First-principles data

formula & space group & case & method & remark & result & observed \\
\hline
the gas-phase ion-pair formation e⁻ + W(NO) → W⁺ + NO⁻ + e⁻ & - & - & CCSD(T)//ωB97X-D3(BJ) & not checked against measurements; some of this molecule's thresholds have a large triples correction; a ground state's spin is unsure & thermochemical threshold energy at 0 K 10.54 eV & - \\
loss of one F atom from adsorbed SiF$_{2}$CH$_{3}$ to the Ir(111) surface, leaving SiFCH$_{3}$* and F* & - & - & r2SCAN+rVV10//rev-vdW-DF2 & not checked against measurements & reaction energy (each species adsorbed separately) 1.05 eV & - \\
low-density a-InGaZnO$_{4}$ model with ρ = 5.24 g·cm⁻³ & - & O atom (neighbours Ga at 1.82 Å (which has 4 O), Zn at 2.09 Å (5 O), In at 2.15 Å (4 O); 3.84 Å from the defect) at interstitial H (charge -1; as H on metal; nearest metals In at 1.9 Å, In at 2.1 Å, Ga at 3.1 Å, Zn at 3.3 Å and Zn at 3.5 Å) & HSE06 on r2SCAN geometries & such values missed their lab check; a learned potential made the glass; usually not the lowest form at this charge & quadrupole coupling C_Q of ¹⁷O 4.00 MHz; field-gradient asymmetry η 0.77 & - \\
monoclinic ZrO2 & P21/c & Ru on Zr's site, net spin 1 μB at charge -3 and 0 μB at charge -4, in a metastable form at charge -4 & HISS & one charge is never the lowest (negative U); it has rearranged away from the named sites; the host also self-traps holes; such values missed their lab check & emission width at 0 K (hole capture at charge -4) 0.47 eV & - \\
2H-molybdenum disulfide & P6$_{3}$/mmc & Bi$_\text{Mo}$ & DD-RSH-CAM & spin-orbit coupling matters here, and is left out; this method missed its lab check & transition level above valence band (0/-1) 0.49 eV; transition level below conduction band (0/-1) 0.98 eV & - \\
trigonal tellurium & P3$_{1}$21 & N$_\text{Te}$ & r2SCAN+rVV10 with HSE06 band edges + a hydrogenic model with r2SCAN's band mass & an unsure finite-size correction; spin-orbit coupling matters here, and is left out; this method missed its lab check & transition level above valence band (0/-1) 0.00 eV; transition level below conduction band (0/-1) 0.61 eV & - \\
the gas-phase ion-pair formation e⁻ + W(SiMe3)F5 → W(SiMe3)F4⁺ + F⁻ + e⁻ & - & - & B2GP-PLYP-D3(BJ)//ωB97X-D3(BJ) & not checked against measurements; a ground state's spin is unsure & thermochemical threshold energy at 0 K 8.58 eV & - \\
the gas-phase ligand exchange TiF4 + Al(CH3)3 → Ti(CH3)F3 + Al(CH3)2F & - & - & transition-state theory with Eckart tunneling on CCSD(T)//ωB97X-D3(BJ) & not checked against measurements; overstated, as the saddle lies below the reactants; its basis overbinds saddles with such heavy atoms, so the barrier is probably too low & log10 of the rate constant in cm³ molecule⁻¹ s⁻¹ (100 °C, high-pressure limit) -9.5; log10 of the rate constant in cm³ molecule⁻¹ s⁻¹ (200 °C, high-pressure limit) -9.5; log10 of the rate constant in cm³ molecule⁻¹ s⁻¹ (300 °C, high-pressure limit) -9.7; log10 of the rate constant in cm³ molecule⁻¹ s⁻¹ (400 °C, high-pressure limit) -10.1 & - \\
the reaction CN* → C* + N* on Mo(110) & - & - & harmonic transition-state theory on rev-vdW-DF2 & this method missed its lab check on barriers & log10 of the forward rate constant in s⁻¹ (200 °C) -1.8; log10 of the forward rate constant in s⁻¹ (300 °C) 0.8; log10 of the forward rate constant in s⁻¹ (400 °C) 2.7; log10 of the backward rate constant in s⁻¹ (300 °C, per site at unit coverages) -4.1 & - \\
gas-phase reaction VCl4 + HF → VFCl3 + HCl & - & - & PBE0-D3(BJ) & not checked against measurements; the barrier from the reactants' complex may be much higher & activation enthalpy at 298 K (one step, from separated reactants) 39.6 kJ/mol; activation entropy at 298 K and 1 bar (one step, from separated reactants) -137 J/(mol K) & - \\
iridium monosilicide (IrSi) & Pnma & self-supporting film (orientation (101), thickness 0.42 nm), atomic layers: 6, termination: Ir on Si (both faces), unrelaxed first interlayer spacing: 0.21 Å, temperature: 300 K, current direction: [10$\bar{1}$] & PBEsol on rescaled r2SCAN geometries & not checked against measurements; partly reconstructed from the ideal cut & ballistic conductance per width 2.25 G₀/nm; ballistic conductance per cross-sectional area 0.421 ×10¹⁵ S/m²; ratio to the bulk's ballistic conductance per area 1.55; ratio to the bulk's conductivity (at the same constant relaxation time) 2.14 & - \\
amorphous oxide with a metal composition of In:Ga:Zn = 1:2:1 & - & Ga atom (neighbours O at 1.83, 1.84, 1.89 and 1.92 Å; nearest metal Ga at 2.73 Å; 2.02 Å from the defect) at an O vacancy (charge +1; the missing O was bonded to 1 In and 2 Ga; nearest metals In at 1.7 Å, Ga at 2.0 Å, Ga at 2.0 Å, Ga at 3.6 Å and Ga at 3.8 Å) & r2SCAN & not checked against measurements; a learned potential made the glass; this method's Ga and In couplings were 30 to 70% too small in two measured radicals; the isotropic part lacks core polarization; this form is never the stable one in HSE06 & isotropic ⁶⁹Ga hyperfine coupling 60.4 MHz; principal ⁶⁹Ga hyperfine value (smallest in size) 51.9 MHz; principal ⁶⁹Ga hyperfine value (middle in size) 54.5 MHz; principal ⁶⁹Ga hyperfine value (largest in size) 75.0 MHz & - \\
reaction of adsorbed cyclo[C(CHC)CHCHCHCHCH] with adsorbed O to adsorbed cyclo[C(CHC)CHCCHCHCH] and OH on Ru(0001) & - & - & harmonic transition-state theory on RPBE//rev-vdW-DF2 & - & log10 of the forward rate constant in s⁻¹ (200 °C, per site at unit coverages) -5.2; log10 of the forward rate constant in s⁻¹ (300 °C, per site at unit coverages) -2.0; log10 of the forward rate constant in s⁻¹ (400 °C, per site at unit coverages) 0.2; log10 of the backward rate constant in s⁻¹ (300 °C, per site at unit coverages) 6.3 & - \\
gas-phase protolysis Ru(EtCp)2 + HCl → Ru(EtCp)Cl + EtCpH & - & EtCpH: 1-ethylcyclopentadiene & transition-state theory with Eckart tunneling on PBE0-D3(BJ)//ωB97X-D3(BJ) & the same calculation in ωB97M-V missed its lab check on rates & log10 of the rate constant in cm³ molecule⁻¹ s⁻¹ (100 °C, high-pressure limit) -32.2; log10 of the rate constant in cm³ molecule⁻¹ s⁻¹ (200 °C, high-pressure limit) -27.5; log10 of the rate constant in cm³ molecule⁻¹ s⁻¹ (300 °C, high-pressure limit) -25.0; log10 of the rate constant in cm³ molecule⁻¹ s⁻¹ (400 °C, high-pressure limit) -23.2 & - \\
strontium and titanium co-doped zinc blende GaN, 8.33 at.% Sr and 8.33 at.% Ti on the cation sublattice & - & zero external stress, random alloy modelled by one Ga$_{40}$Sr$_{4}$Ti$_{4}$N$_{48}$ SQS & HSE06 on r2SCAN+rVV10 geometries & not checked against measurements & highest filled level relative to the wurtzite phase's (aligned at the anions) 0.15 eV; lowest empty level relative to the wurtzite phase's (aligned at the anions) -0.10 eV & - \\
amorphous In-Ga oxide (In:Ga = 1:2) & - & - & r2SCAN & a learned potential made the glass & electronic dielectric constant 3.85; density 5.82 g/cm³ & - \\
monoclinic hafnium oxide & P2$_{1}$/c & Sn$_\text{Hf}$-N$_\text{i}$ complex, net charge -3, at the O lattice position having 3 Hf atoms 2.04 to 2.14 Å away & r2SCAN & such values missed their lab check & initial-state O 1s binding-energy shift from the perfect crystal (one atom 5.9 Å from the defect's centre) -0.83 eV & - \\
gas-phase reaction RhCp(CO)2 → RhCp(CO) + CO & - & - & CCSD(T)//PBE0-D3(BJ) & not checked against measurements; a ground state's spin is unsure & bond dissociation enthalpy at 298 K 226.8 kJ/mol & - \\
the aqueous cleavage of the Al-O bond of AlF2(H2O)-OAl(OH)2(H2O) (a cluster model of Al2O3) by H2O2 (keeping its O-O bond) & - & 3 further explicit waters, etchant at 1 mol/L, a path on which the metal first binds the new group & r2SCAN-D4/SMD//B3LYP-D4 & this method missed its lab check; includes the metal's uptake of water; the metal may hold too few waters; forms with a further bridge, which can be much lower, were left out & Gibbs energy of the product complex relative to the separated reactants (25 °C) -4.2 kJ/mol & - \\
beta-silicon nitride & P6$_{3}$/m & C$_\text{Si}$, charge -1, spin 1/2, about C1 symmetry, nucleus: Si with 4 N at 1.72 to 1.77 Å, 3.0 Å from the atom with the most spin & PBEsol on HSE06 geometries & this charge is never the stable one; the isotropic part lacks core polarization & isotropic ²⁹Si hyperfine coupling a -88.9 MHz; axial ²⁹Si hyperfine coupling b (A∥ = a + 2b) -4.16 MHz & - \\
zirconium disilicide (ZrSi$_{2}$) & Cmcm & (111) slab, outer planes as cut: Zr/Si/Si2/Si at depths of 0.0/0.1/0.9/1.7 Å, axes: 3.7 × 14.8 × 3.7 Å & r2SCAN+rVV10//rev-vdW-DF2 & not checked against measurements & work function 4.0 eV & ZrSi2 (Cmcm): work function = 3.95 eV \\
amorphous Ga2O3 & - & O atom (bonded to 3 Ga; 2.67 Å from the defect) at an O vacancy holding two H (charge 0; as two H on metals; the missing O was bonded to 3 Ga; nearest metals Ga at 1.6 Å, Ga at 1.8 Å, Ga at 2.7 Å, Ga at 2.8 Å and Ga at 3.4 Å) & r2SCAN & such values missed their lab check; a learned potential made the glass & quadrupole coupling C_Q of ¹⁷O 4.66 MHz; field-gradient asymmetry η 0.20 & - \\
gaseous FeBr(CO)2 & - & name: bromodicarbonyliron & ωB97M-V//ωB97X-D3(BJ) & a ground state's spin is unsure & Fe 3d share of the orbital emptied by vertical ionization 62 %; C 2p share of the orbital emptied by vertical ionization 16 %; O 2p share of the orbital emptied by vertical ionization 10 %; Br 4p share of the orbital emptied by vertical ionization 6 %; root-mean-square radius of the orbital emptied by vertical ionization 1.6 Å & - \\
aqueous-phase NH$_{3}$ attack on a GeH(GeH$_{3}$)$_{2}$–H cluster representing germanium with cleavage of the Ge–H bond & - & 1 M etchant, +3 explicit H2O, direct reaction, no adduct formed & ωB97M-V/C-PCM//B3LYP-D4 & this method missed its lab check; the change with temperature is unreliable; ωB97M-V's barriers for Ge and SiGe are far above those from measured etch rates & log10 of the Eyring rate per bond in s⁻¹ (80 °C, 1 mol/L of etchant) -17.2 & - \\
wurtzite GaN & P63mc & Co on Ga's site, charge 0, spin 2, about Cs symmetry, nucleus: Ga with 4 N at 1.94 to 1.96 Å, 3.18 Å from the atom with the most spin, mean of 2 alike & HSE06 & the isotropic part lacks core polarization & isotropic ⁶⁹Ga hyperfine coupling a -1.18 MHz; axial ⁶⁹Ga hyperfine coupling b (A∥ = a + 2b) 0.93 MHz & - \\
the reaction NiCl2(g) → Ni(s) + Cl2(g) & - & - & r2SCAN+rVV10//rev-vdW-DF2 & this method missed its lab check, putting depositions too far uphill & electronic reaction energy 0.85 eV; reaction free energy with each gas at 1 bar (200 °C) 1.03 eV; reaction free energy with each gas at 1 bar (300 °C) 1.07 eV; reaction free energy with each gas at 1 bar (400 °C) 1.11 eV & - \\
NHN on Hf/N-terminated HfN(100) & - & - & RPBE//rev-vdW-DF2 & the same calculation in rev-vdW-DF2 missed its lab check; the program warned about an electronic state & formation energy (against NH3(g) and H2(g)) 1.47 eV & - \\
Si(100)-(2×1):OH,H (one pair per dimer, OH confined to one side of the dimer row) & - & reaction O-H* + MoO2Cl2 → O-MoO2Cl* + HCl at a full inhibitor layer of (dimethylamino)trimethylsilane (bound by SiMe3(NMe2) + H* → SiC3H9* + C2H7N; 3.4 per nm²), less one molecule per cell,, 1.18 nm² supercell & r2SCAN+rVV10 & an unconfirmed saddle & reacting H-Cl distance at the transition state 1.40 Å; reacting Mo-O distance at the transition state 2.00 Å; reacting O-H distance at the transition state 1.48 Å; reacting Mo-Cl distance at the transition state 2.68 Å & - \\
H-covered GaN(0001), with one Mg atom in the nearest like top site that isn't bonded to the site & - & reaction H* + H* → H2(g) (recombinative desorption) at two neighbouring top atoms (Ga-H and Ga-H), H on three top atoms in four, 1.05 nm² cell & rev-vdW-DF2//r2SCAN+rVV10 & r2SCAN+rVV10 missed its lab check on barriers; a higher saddle may lie on the way; other bonds change too; the saddle covers only a later part of the step; the surface rearranged as it relaxed & activation barrier 0.88 eV; reverse barrier (from the adsorbed products) 0.79 eV & - \\
gaseous Ru(C6H6)(chd) & - & name: (benzene)(1,3-cyclohexadiene)ruthenium & ωB97M-V//ωB97X-D3(BJ) & more diffuse functions might bind the anion more; the ion is at best metastable & C 2p share of the extra electron's orbital in the relaxed anion 74 %; Ru 4d share of the extra electron's orbital in the relaxed anion 13 %; share of the extra electron's orbital in the relaxed anion that lies outside the free atoms' occupied shells 6 %; root-mean-square radius of the extra electron's orbital in the relaxed anion 2.4 Å & - \\
AlMe2(OiPr) adsorbed on bare AlN(10-10) & - & coverage 0.59 × 10¹⁴ cm⁻², molecular state & ωB97M-V//r2SCAN+rVV10 & not checked against measurements; counts from the monomer, though the vapour can be largely dimers; at best metastable, as a reacted form is lower in r2SCAN+rVV10 & adsorption energy (negative if bound) -4.20 eV & - \\
single scandium adatom on a suspended hexagonal SiO$_{2}$ bilayer without defects & - & adsorbed state, 84-atom supercell of the sheet & HSE06+rVV10 on r2SCAN+rVV10 geometries & - & highest filled level relative to the vacuum (on the atom's side) -2.85 eV; lowest empty level relative to the vacuum (on the atom's side) -2.22 eV & - \\